Computed values

NbAs [I41md], free-standing 1.73 nm thick (100) film, 10 atomic layers, 300 K, current along [001] | r2SCAN (remark: not checked against measurements; magnetic here, unlike the bulk, perhaps spuriously; functionals differ widely on its moments) | ballistic electrical conductance per unit width with a rigid -0.2 eV shift of the Fermi level: 2.86 G₀/nm | ballistic electrical conductance per unit width with a rigid -0.1 eV shift of the Fermi level: 2.22 G₀/nm | ballistic electrical conductance per unit width with a rigid +0.1 eV shift of the Fermi level: 2.31 G₀/nm | ballistic electrical conductance per unit width with a rigid +0.2 eV shift of the Fermi level: 2.62 G₀/nm